First-principles data

According to GFN1-xTB (tight binding), ordered Hf0.25Ti0.75O2 (No. 8) (remark: doubtful) has a mean electron effective mass of 2.99 m_e.
At the PBEsol level, O6 Sc2 Sr1 Ti1 (No. 155) shows a mean electron effective mass of 1.07 m_e.
At the PBE level, Ag1 Na1 Pb1 Se4 Sn1 (No. 5) (external pressure of 2 GPa) (remark: doubtful) shows a mean electron effective mass of 0.40 m_e.
At the PBE+D3 level, Mg1 O6 Sn2 Zn1 (No. 146) (+1.2% (0001) biaxial strain) shows a mean electron effective mass of 0.21 m_e.